| Compound | Space group | Method | Principal refractive index at 589 nm (46° from b) | Refractive index at 589 nm at 35° to the c axis | Principal refractive index at 589 nm (47° from b) |
|---|---|---|---|---|---|
| V3OF11 | P1 | r2SCAN+U+rVV10 shifted to the HSE06 gap | 1.69 | 1.80 | 1.95 |